| compound | case | method | remark | ¹⁸¹Ta principal hyperfine constant of smallest magnitude [MHz] | intermediate-magnitude principal value of the ¹⁸¹Ta hyperfine coupling tensor [MHz] | principal ¹⁸¹Ta hyperfine coupling constant (largest in magnitude) [MHz] |
|---|---|---|---|---|---|---|
| monoclinic ZrO$_2$ | complex of a Ta-for-Zr substitution and a vacancy on the O sublattice, charge 0, spin 1/2, on the O site with 4 Zr at a mean 2.21 Å, about C1 symmetry, nucleus: Ta with 6 O at 2.03 to 2.22 Å, part of the defect and with the most spin | HSE06 hybrid DFT | transition-metal guests' couplings missed their lab check; much of the isotropic part may be the PAW potential's error; the PAW potential made test molecules' isotropic parts too large; the orbital term is left out, and may be large; the isotropic part lacks core polarization; in a test radical the isotropic part was over 25% off the all-electron value | -163 | -217 | -356 |